First-principles data

Compound  Case  Method  Remark  Nuclear quadrupole coupling constant C_Q of ⁶⁷Zn [MHz]  EFG asymmetry parameter η
amorphous InGaZnO4  Zn atom (bonded to 5 O; 3.69 Å from the defect) at an O vacancy holding two H (charge +2; as one H on metal and a hydroxyl; the missing O was bonded to 3 In and 1 Zn; nearest metals In at 2.0 Å, In at 2.3 Å, In at 2.4 Å, Zn at 2.4 Å and Zn at 3.0 Å)  r²SCAN  such values missed their lab check; a learned potential made the glass  30.7  0.65